crystal, system, theory, d(Rh–C) at the transition state for the bond being cleaved [Å], magnitude of the imaginary frequency at the transition state in the rigid-slab approximation [cm-1], net QTAIM charge on the adsorbate in the transition state [e], ΔE_ZPE‡ for the forward reaction [eV]
reaction Rh(C2H4)2(Cp)* → Rh(C2H4)(Cp)* + C2H4* on Rh(111) precovered with 5.7 NH per nm², lateral cell area: 1.57 nm², rev-vdW-DF2, 3.45, 46, -0.03, -0.11